V2CoNiSi2 in P-4m2, neutral cobalt self-interstitial, 24-atom supercell
functional: LDA
largest local spin magnetic moment μ_spin: 0.702 μB